According to PET-OMat-S (machine-learned potential), CuNbAl2 (P4/mmm, no. 123) has a bulk modulus K of 134 GPa.
At the PET-OMAD-S (machine-learned potential) level, Ti2HfCN2 (I4/mmm, no. 139) shows a bulk modulus K of 256 GPa.